Calculated properties

We ran RPBE on the (100) surface of Hf3WC4 in Pm-3m and found that its E$_{ads}$(H) from RPBE is 0.00 eV, its E$_{ads}$(N) from RPBE is -0.06 eV and its RPBE adsorption energy difference E$_{ads}$(H) − E$_{ads}$(N) is 0.06 eV.

When CuInSiTe4 in I-4 is calculated with HSE06 hybrid DFT, the calculated lowest direct bandgap is 1.90 eV.

We ran PBEsol on HfO2: the (−111) surface of monoclinic HfO2 with 1 C, 2 F and 3 H added, structure 5a689c and found that its relative energy (starting structure = 0) is -1.32 eV.

We ran HSE (33% exact exchange) with PBEsol spin-orbit shift on zinc-doped GaAs with a dopant concentration of 10^18.94 cm⁻³, grown at 600 °C and anion share 0.55 and found that its thermal ionisation energy of the acceptor is 0.0236 eV.

We ran PBEsol on Si: the Si(001) surface with 1 B, 2 Cl and 2 H added, structure 90ea03 and found that its relative energy (starting structure = 0) is -0.30 eV.

When Ac$_2$TeO$_6$ in P321, no. 150 is calculated with r2SCAN meta-GGA, the formation enthalpy is -2.71 eV atom⁻¹.

We ran r2SCAN meta-GGA on VWSi$_4$ in F222, no. 22 (remark: the magnetic order is undecided) and found that its largest site-resolved magnetic moment is 0.62 μ_B, its J$_s$ is 0.12 T, its absolute DOS spin polarization at E$_F$ is 18 % and its energy advantage of parallel spin alignment over the best alternative arrangement is 3 meV per magnetic atom.

We ran PBEsol on InSe: monolayer InSe with 1 Au and 2 O added, and 1 Se removed, structure 43001a and found that its relative energy (starting structure = 0) is -3.37 eV.